Calculated properties

[RPBE on rescaled rev-vdW-DF2 geometries] Ir in place of one Ni atom 1.4 Å below the Al-terminated NiAl(100) surface (remark: the same calculation in rev-vdW-DF2 missed its lab check on pure metals; the clean slab may be magnetic): formation energy of substitutional Ir on the Ni site, referenced to solid Ir and ferromagnetic solid Ni = -0.62 eV
[RPBE on rescaled rev-vdW-DF2 geometries] Ti in place of one Si atom 5.6 Å below the Si-terminated ZrSi2(021) surface, axes c < a < b, Ti relaxes off the site (remark: the same calculation in rev-vdW-DF2 missed its lab check on pure metals): substitution energy of Ti for Si relative to bulk Ti and bulk Si = 1.07 eV
[DFT-r2SCAN] substitutional V on the Ru site in amorphous Ru50Zr50, mean across local environments, one per site (remark: not checked against measurements; a learned potential made the glass): substitutional formation energy referenced to bulk V and bulk Ru = 0.85 eV
[DFT-r2SCAN] substitutional Sb on the Ta site in amorphous Cu50Ta50, mean across local environments, one per site (remark: not checked against measurements; a learned potential made the glass; only 2 sites gave a value): substitutional formation energy referenced to bulk Sb and bulk Ta = 0.13 eV